formula & symmetry & system & theory & remark & defect formation enthalpy ΔH_f [eV] \\
\hline
trigonal TiSiC₂ & P3m1 & neutral C on the Si site, relative to the pure elements, supercell of 36 atoms & GGA-PBEsol & - & 4.55 \\
Sc2InN3 & P-3m1 & neutral Sc-on-In antisite, 36-atom cell, from the pure elements & GGA-PBE & - & -4.30 \\
orthorhombic BiSI & Pnma & neutral I vacancy, relative to the pure elements, supercell of 24 atoms & GGA-PBE & - & 1.84 \\
rhombohedral ordered Ge₀.₅Si₂.₅N₄ & R-3m & neutral Si vacancy (6-fold site), relative to the pure elements, supercell of 28 atoms & MACE-MPA-0 (machine-learned potential) & - & 8.35 \\
orthorhombic NbW₂MoSe₈ & Pmm2 & neutral O interstitial, relative to the pure elements, supercell of 24 atoms & PBE+D3(BJ) & - & -0.34 \\
α-MgCl₂ & R-3m & neutral Mg vacancy, Cl-rich chemical potentials, 36 atoms per supercell, biaxial ε_∥ = +2% in (0001) & DFT-LDA & doubtful: it includes the strain energy of another functional's geometry & 1.69 \\
triclinic ordered SnS₁.₅Se₀.₅ & P-1 & neutral S on the Sn site (site 3 of 3), relative to the pure elements, supercell of 24 atoms & PBE+D3(BJ) & - & 2.83 \\
covellite CuS & P6₃/mmc & neutral S vacancy (5-fold site), in the sulfur-rich limit, using a cell of 36 atoms & GGA-PBE & - & 2.59 \\